DFT results

SiCl(a) → Cl(a) + Si(a) dissociation step on the Rh(211) facet by harmonic transition-state theory on rev-vdW-DF2 (remark: this method missed its lab check on barriers) -> base-10 logarithm of the forward reaction rate constant in s⁻¹ at 200 °C 7.4, base-10 logarithm of the forward reaction rate constant in s⁻¹ at 300 °C 8.3, base-10 logarithm of the forward reaction rate constant in s⁻¹ at 400 °C 8.9, log10 of the reverse rate coefficient in s⁻¹ per surface site at 300 °C, for unit coverages of the reacting species 4.8
RuO(hfac)* → RuO* + hfac* on the Ru(0001) surface, hfac: hexafluoroacetylacetonate by harmonic transition-state theory on rev-vdW-DF2 (remark: this method missed its lab check on barriers) -> base-10 logarithm of the forward reaction rate constant in s⁻¹ at 200 °C 5.2, base-10 logarithm of the forward reaction rate constant in s⁻¹ at 300 °C 6.6, base-10 logarithm of the forward reaction rate constant in s⁻¹ at 400 °C 7.5, log10 of the reverse rate coefficient in s⁻¹ per surface site at 300 °C, for unit coverages of the reacting species 6.9
rearrangement of Ti(NH3)Br* into Ti(HBr)(NH2)* on the N/Ti termination of TiN(100) by harmonic transition-state theory on r2SCAN+rVV10//rev-vdW-DF2 (remark: the same calculation in rev-vdW-DF2 missed its lab check on barriers; a lower path, on which other bonds change too, may exist) -> base-10 logarithm of the forward reaction rate constant in s⁻¹ at 200 °C -13.6, base-10 logarithm of the forward reaction rate constant in s⁻¹ at 300 °C -9.0, base-10 logarithm of the forward reaction rate constant in s⁻¹ at 400 °C -5.7, log10 of the reverse rate constant in s⁻¹ at 300 °C 2.9
reaction COH* → OH* + C* on Sc/Si-terminated ScSi(010) (axes c < a < b) by harmonic transition-state theory on RPBE//rev-vdW-DF2 (remark: the program warned about an electronic state; no saddle, as the path falls straight to the products) -> base-10 logarithm of the forward reaction rate constant in s⁻¹ at 200 °C 12.4, base-10 logarithm of the forward reaction rate constant in s⁻¹ at 300 °C 12.4, base-10 logarithm of the forward reaction rate constant in s⁻¹ at 400 °C 12.4
AlH(a) → Al(a) + H(a) dissociation step on the Cu(111) facet by harmonic transition-state theory on r2SCAN+rVV10//rev-vdW-DF2 (remark: the same calculation in rev-vdW-DF2 missed its lab check on barriers) -> base-10 logarithm of the forward reaction rate constant in s⁻¹ at 200 °C 7.3, base-10 logarithm of the forward reaction rate constant in s⁻¹ at 300 °C 8.3, base-10 logarithm of the forward reaction rate constant in s⁻¹ at 400 °C 9.0, log10 of the reverse rate coefficient in s⁻¹ per surface site at 300 °C, for unit coverages of the reacting species 10.4
reaction cyclo[CCHCHCHCH]* → cyclo[CCHCCHCH]* + H* on N-terminated ε-TaN(10-11) by harmonic transition-state theory on RPBE//rev-vdW-DF2 -> base-10 logarithm of the forward reaction rate constant in s⁻¹ at 200 °C -5.4, base-10 logarithm of the forward reaction rate constant in s⁻¹ at 300 °C -2.2, base-10 logarithm of the forward reaction rate constant in s⁻¹ at 400 °C 0.0, log10 of the reverse rate coefficient in s⁻¹ per surface site at 300 °C, for unit coverages of the reacting species 0.4
reaction Al(N(CH3)2)(iPr-amd)* → Al(N(CH3)2)* + iPr-amd* on Al-terminated θ-CuAl2(001), iPr-amd: N,N'-diisopropylacetamidinate by harmonic transition-state theory on RPBE//rev-vdW-DF2 (remark: the surface itself rearranges; only an estimate, as no saddle converged) -> base-10 logarithm of the forward reaction rate constant in s⁻¹ at 200 °C -5.4, base-10 logarithm of the forward reaction rate constant in s⁻¹ at 300 °C -2.4, base-10 logarithm of the forward reaction rate constant in s⁻¹ at 400 °C -0.3, log10 of the reverse rate coefficient in s⁻¹ per surface site at 300 °C, for unit coverages of the reacting species 0.2
AlH3F(ads) → AlH2F(ads) + H(ads) on Al-terminated RuAl(100) by harmonic transition-state theory on r2SCAN+rVV10//rev-vdW-DF2 (remark: the same calculation in rev-vdW-DF2 missed its lab check on barriers) -> base-10 logarithm of the forward reaction rate constant in s⁻¹ at 200 °C 2.0, base-10 logarithm of the forward reaction rate constant in s⁻¹ at 300 °C 4.1, base-10 logarithm of the forward reaction rate constant in s⁻¹ at 400 °C 5.5, log10 of the reverse rate coefficient in s⁻¹ per surface site at 300 °C, for unit coverages of the reacting species 10.0
AlHCl2* → AlCl2* + H* on W(110) by harmonic transition-state theory on RPBE//rev-vdW-DF2 -> base-10 logarithm of the forward reaction rate constant in s⁻¹ at 200 °C 9.9, base-10 logarithm of the forward reaction rate constant in s⁻¹ at 300 °C 10.4, base-10 logarithm of the forward reaction rate constant in s⁻¹ at 400 °C 10.8, log10 of the reaction probability per gas-surface collision at 300 °C 0.0
reaction (Cp)* → cyclo[CCHCHCHCH]* + H* on Si-terminated TiSi(210) (axes b < c < a) by harmonic transition-state theory on rev-vdW-DF2 (remark: this method missed its lab check on barriers) -> base-10 logarithm of the forward reaction rate constant in s⁻¹ at 200 °C -0.4, base-10 logarithm of the forward reaction rate constant in s⁻¹ at 300 °C 1.9, base-10 logarithm of the forward reaction rate constant in s⁻¹ at 400 °C 3.5, log10 of the reverse rate coefficient in s⁻¹ per surface site at 300 °C, for unit coverages of the reacting species 1.1
the reaction MoO2F* → MoOF* + O* on Mo(111) by harmonic transition-state theory on RPBE//rev-vdW-DF2 -> base-10 logarithm of the forward reaction rate constant in s⁻¹ at 200 °C 5.9, base-10 logarithm of the forward reaction rate constant in s⁻¹ at 300 °C 7.2, base-10 logarithm of the forward reaction rate constant in s⁻¹ at 400 °C 8.2, log10 of the reverse rate coefficient in s⁻¹ per surface site at 300 °C, for unit coverages of the reacting species 11.3
SiCl2F2(ads) → SiClF2(ads) + Cl(ads) on Si-terminated Mo3Si(110) by harmonic transition-state theory on rev-vdW-DF2 (remark: this method missed its lab check on barriers; DFT didn't follow the whole path) -> base-10 logarithm of the forward reaction rate constant in s⁻¹ at 200 °C 8.6, base-10 logarithm of the forward reaction rate constant in s⁻¹ at 300 °C 9.2, base-10 logarithm of the forward reaction rate constant in s⁻¹ at 400 °C 9.6, log10 of the reverse rate coefficient in s⁻¹ per surface site at 300 °C, for unit coverages of the reacting species 0.4, log10 of the reaction probability per gas-surface collision at 300 °C -4.2
reaction Ni(CH3CH(CH2)NC(CH3)NCH(CH3)CH3)(iPr-amd)* → Ni(iPr-amd)* + CH3CH(CH2)NC(CH3)NCH(CH3)CH3* on Al/Ni-terminated NiAl(110), iPr-amd: N,N'-diisopropylacetamidinate by harmonic transition-state theory on rev-vdW-DF2 (remark: this method missed its lab check on barriers) -> base-10 logarithm of the forward reaction rate constant in s⁻¹ at 200 °C 9.3, base-10 logarithm of the forward reaction rate constant in s⁻¹ at 300 °C 10.0, base-10 logarithm of the forward reaction rate constant in s⁻¹ at 400 °C 10.4, log10 of the reverse rate coefficient in s⁻¹ per surface site at 300 °C, for unit coverages of the reacting species 7.1
CH3N(CH2)CH2CN(CH3)CH3* → CH3N(CH)CH2CN(CH3)CH3* + H* on Ni(111) by harmonic transition-state theory on rev-vdW-DF2 (remark: this method missed its lab check on barriers) -> base-10 logarithm of the forward reaction rate constant in s⁻¹ at 200 °C 7.7, base-10 logarithm of the forward reaction rate constant in s⁻¹ at 300 °C 8.7, base-10 logarithm of the forward reaction rate constant in s⁻¹ at 400 °C 9.3, log10 of the reverse rate coefficient in s⁻¹ per surface site at 300 °C, for unit coverages of the reacting species 8.0
reaction Ir(acac)3* → Ir(CH3C(O)CC(CH3)O)(acac)2* + H* on Ir(111) precovered with 1.9 acac per nm², 1.61 nm² cell, acac: acetylacetonate by harmonic transition-state theory on rev-vdW-DF2 (remark: this method missed its lab check on clean surfaces' barriers; the barrier may be too high, as the path starts above the reactants' lowest state; may be too fast, as any rise to the separated fragments isn't counted) -> base-10 logarithm of the forward reaction rate constant in s⁻¹ at 200 °C 2.3, base-10 logarithm of the forward reaction rate constant in s⁻¹ at 300 °C 3.6, base-10 logarithm of the forward reaction rate constant in s⁻¹ at 400 °C 4.5
surface reaction Mo(NH)(CO)(ads) → Mo(NH)(ads) + CO(ads) on Mo/N-terminated β-Mo2N(001) by harmonic transition-state theory on rev-vdW-DF2 (remark: this method missed its lab check on barriers; an earlier saddle may be higher) -> base-10 logarithm of the forward reaction rate constant in s⁻¹ at 200 °C 6.8, base-10 logarithm of the forward reaction rate constant in s⁻¹ at 300 °C 7.9, base-10 logarithm of the forward reaction rate constant in s⁻¹ at 400 °C 8.7
reaction Zr(CH3NCH2)(N(CH3)2)2(Cp)* → Zr(N(CH3)2)2(Cp)* + CH3NCH2* on Si-terminated ZrSi2(021) (axes c < a < b) by harmonic transition-state theory on RPBE//rev-vdW-DF2 -> base-10 logarithm of the forward reaction rate constant in s⁻¹ at 200 °C 1.9, base-10 logarithm of the forward reaction rate constant in s⁻¹ at 300 °C 3.9, base-10 logarithm of the forward reaction rate constant in s⁻¹ at 400 °C 5.3, log10 of the reverse rate coefficient in s⁻¹ per surface site at 300 °C, for unit coverages of the reacting species -0.2
reaction Mo(C6H6)* → Mo(cyclo[CCHCHCHCHCH])* + H* on Si-terminated hexagonal MoSi2(10-11) by harmonic transition-state theory on r2SCAN+rVV10//rev-vdW-DF2 (remark: the same calculation in rev-vdW-DF2 missed its lab check on barriers) -> base-10 logarithm of the forward reaction rate constant in s⁻¹ at 200 °C -7.5, base-10 logarithm of the forward reaction rate constant in s⁻¹ at 300 °C -3.9, base-10 logarithm of the forward reaction rate constant in s⁻¹ at 400 °C -1.3, log10 of the reverse rate coefficient in s⁻¹ per surface site at 300 °C, for unit coverages of the reacting species -2.5
reaction Co(CO)4* → Co(CO)3* + CO* on Si-terminated CoSi2(111) precovered with 3.6 CO per nm², 1.12 nm² cell by harmonic transition-state theory on r2SCAN+rVV10//rev-vdW-DF2 (remark: the same calculation in rev-vdW-DF2 missed its lab check on clean surfaces' barriers; the barrier may be far too high, as the top wasn't joined to the reactant; no saddle, as the path falls straight to the products; may be too fast, as any rise to the separated fragments isn't counted) -> base-10 logarithm of the forward reaction rate constant in s⁻¹ at 200 °C 8.7, base-10 logarithm of the forward reaction rate constant in s⁻¹ at 300 °C 9.4, base-10 logarithm of the forward reaction rate constant in s⁻¹ at 400 °C 10.0, common logarithm of the reaction probability per surface collision from the gas phase at 300 °C, layer blocking not included 0.0
SiCl3CH3* → SiCl2CH3* + Cl* on Si-terminated HfSi(210) (b < c < a) by harmonic transition-state theory on rev-vdW-DF2 (remark: this method missed its lab check on barriers) -> base-10 logarithm of the forward reaction rate constant in s⁻¹ at 200 °C 9.0, base-10 logarithm of the forward reaction rate constant in s⁻¹ at 300 °C 9.6, base-10 logarithm of the forward reaction rate constant in s⁻¹ at 400 °C 10.0, log10 of the reverse rate coefficient in s⁻¹ per surface site at 300 °C, for unit coverages of the reacting species -6.8, log10 of the reaction probability per gas-surface collision at 300 °C -0.9
reaction SiF* + H* → HF* + Si* on Ru/Si-terminated CsCl-type RuSi(110) by harmonic transition-state theory on r2SCAN+rVV10//rev-vdW-DF2 (remark: the same calculation in rev-vdW-DF2 missed its lab check on barriers) -> log10(kf/s⁻¹) at 200 °C, per site at unit coverages -11.2, log10(kf/s⁻¹) at 300 °C, per site at unit coverages -7.0, log10(kf/s⁻¹) at 400 °C, per site at unit coverages -4.1, log10 of the reverse rate coefficient in s⁻¹ per surface site at 300 °C, for unit coverages of the reacting species 9.4
the reaction NbH3(Cp)* → NbH2(Cp)* + H* on Si-terminated NbSi2(10-12) by harmonic transition-state theory on r2SCAN+rVV10//rev-vdW-DF2 (remark: the same calculation in rev-vdW-DF2 missed its lab check on barriers; the surface itself rearranges) -> base-10 logarithm of the forward reaction rate constant in s⁻¹ at 200 °C 10.1, base-10 logarithm of the forward reaction rate constant in s⁻¹ at 300 °C 10.7, base-10 logarithm of the forward reaction rate constant in s⁻¹ at 400 °C 11.1, log10 of the reverse rate coefficient in s⁻¹ per surface site at 300 °C, for unit coverages of the reacting species 4.9
reaction Ta(N(CH3)2)* → Ta(CH3NCH2)* + H* on Si-terminated TaSi2(10-12) by harmonic transition-state theory on RPBE//rev-vdW-DF2 (remark: the barrier may be too low, as DFT didn't follow the whole path) -> base-10 logarithm of the forward reaction rate constant in s⁻¹ at 200 °C 1.5, base-10 logarithm of the forward reaction rate constant in s⁻¹ at 300 °C 3.4, base-10 logarithm of the forward reaction rate constant in s⁻¹ at 400 °C 4.8, log10 of the reverse rate coefficient in s⁻¹ per surface site at 300 °C, for unit coverages of the reacting species 6.4
surface reaction cyclo[C(CH2CH3)(SiCl2)CHCHCHCH](ads) → EtCp(ads) + SiCl2(ads) on Si-terminated IrSi(011) (b < a < c setting) by harmonic transition-state theory on RPBE//rev-vdW-DF2 -> base-10 logarithm of the forward reaction rate constant in s⁻¹ at 200 °C 4.5, base-10 logarithm of the forward reaction rate constant in s⁻¹ at 300 °C 6.1, base-10 logarithm of the forward reaction rate constant in s⁻¹ at 400 °C 7.2, log10 of the reverse rate coefficient in s⁻¹ per surface site at 300 °C, for unit coverages of the reacting species 1.7
reaction Co(tmeda)Cl2* → Co(CH3N(CH2)CH2CH2N(CH3)CH3)Cl2* + H* on Al/Co-terminated CoAl(110), tmeda: tetramethylethylenediamine by harmonic transition-state theory on r2SCAN+rVV10//rev-vdW-DF2 (remark: the same calculation in rev-vdW-DF2 missed its lab check on barriers; the energy of spin polarization is rev-vdW-DF2's; may be off by tenths of an eV, from the treatment of spin; may be too high, as its change with spin is borrowed; the slab's lower magnetic state isn't used) -> base-10 logarithm of the forward reaction rate constant in s⁻¹ at 200 °C 8.3, base-10 logarithm of the forward reaction rate constant in s⁻¹ at 300 °C 8.9, base-10 logarithm of the forward reaction rate constant in s⁻¹ at 400 °C 9.2, log10 of the reverse rate coefficient in s⁻¹ per surface site at 300 °C, for unit coverages of the reacting species 0.7
CH3C(ads) → CH2C(ads) + H(ads) on Al3Sc(111) with mixed Al/Sc termination by harmonic transition-state theory on optB88-vdW//rev-vdW-DF2 (remark: the same calculation in rev-vdW-DF2 missed its lab check on barriers) -> base-10 logarithm of the forward reaction rate constant in s⁻¹ at 200 °C 7.5, base-10 logarithm of the forward reaction rate constant in s⁻¹ at 300 °C 8.5, base-10 logarithm of the forward reaction rate constant in s⁻¹ at 400 °C 9.2, log10 of the reverse rate coefficient in s⁻¹ per surface site at 300 °C, for unit coverages of the reacting species 6.2
loss of the CH3NC(CH2)NCH3 ligand from Ni(CH3NC(CH2)NCH3)* to give Ni* + CH3NC(CH2)NCH3* on the Si termination of NiSi2(111) by harmonic transition-state theory on rev-vdW-DF2 (remark: this method missed its lab check on barriers) -> base-10 logarithm of the forward reaction rate constant in s⁻¹ at 200 °C 3.5, base-10 logarithm of the forward reaction rate constant in s⁻¹ at 300 °C 5.1, base-10 logarithm of the forward reaction rate constant in s⁻¹ at 400 °C 6.2, log10 of the reverse rate coefficient in s⁻¹ per surface site at 300 °C, for unit coverages of the reacting species 2.4
decomposition SiH3* → SiH2* + H* over Si-terminated PtSi(011), indexed with b < a < c by harmonic transition-state theory on RPBE//rev-vdW-DF2 (remark: the saddle has no imaginary mode on a rigid slab) -> base-10 logarithm of the forward reaction rate constant in s⁻¹ at 200 °C 1.8, base-10 logarithm of the forward reaction rate constant in s⁻¹ at 300 °C 3.5, base-10 logarithm of the forward reaction rate constant in s⁻¹ at 400 °C 4.7, log10 of the reverse rate coefficient in s⁻¹ per surface site at 300 °C, for unit coverages of the reacting species 3.5
OSiO(ads) → SiO(ads) + O(ads) on Al-terminated Al3Ti(110) by harmonic transition-state theory on RPBE//rev-vdW-DF2 (remark: the surface itself rearranges) -> base-10 logarithm of the forward reaction rate constant in s⁻¹ at 200 °C 9.6, base-10 logarithm of the forward reaction rate constant in s⁻¹ at 300 °C 10.3, base-10 logarithm of the forward reaction rate constant in s⁻¹ at 400 °C 10.8
TiF2* -> TiF* + F* on γ-TiAl(110) with Al termination by harmonic transition-state theory on optB88-vdW//rev-vdW-DF2 (remark: the same calculation in rev-vdW-DF2 missed its lab check on barriers) -> base-10 logarithm of the forward reaction rate constant in s⁻¹ at 200 °C 1.1, base-10 logarithm of the forward reaction rate constant in s⁻¹ at 300 °C 3.2, base-10 logarithm of the forward reaction rate constant in s⁻¹ at 400 °C 4.6, log10 of the reverse rate coefficient in s⁻¹ per surface site at 300 °C, for unit coverages of the reacting species 9.6
surface reaction CH2NH* → CH2N* + H* on the Ni-terminated δ-Ni2Si(100) surface (axes b < a < c) by harmonic transition-state theory on optB88-vdW//rev-vdW-DF2 (remark: the same calculation in rev-vdW-DF2 missed its lab check on barriers) -> base-10 logarithm of the forward reaction rate constant in s⁻¹ at 200 °C 0.9, base-10 logarithm of the forward reaction rate constant in s⁻¹ at 300 °C 3.1, base-10 logarithm of the forward reaction rate constant in s⁻¹ at 400 °C 4.6, log10 of the reverse rate coefficient in s⁻¹ per surface site at 300 °C, for unit coverages of the reacting species 3.1, log10 of the reaction probability per gas-surface collision at 300 °C -2.2
chlorine transfer from adsorbed Al(CH3CH(CH2)CH3)Cl to the Al/Ir-terminated IrAl(110) surface leaving adsorbed Al(CH3CH(CH2)CH3) by harmonic transition-state theory on RPBE//rev-vdW-DF2 -> base-10 logarithm of the forward reaction rate constant in s⁻¹ at 200 °C 9.8, base-10 logarithm of the forward reaction rate constant in s⁻¹ at 300 °C 10.2, base-10 logarithm of the forward reaction rate constant in s⁻¹ at 400 °C 10.6, log10 of the reverse rate coefficient in s⁻¹ per surface site at 300 °C, for unit coverages of the reacting species 11.0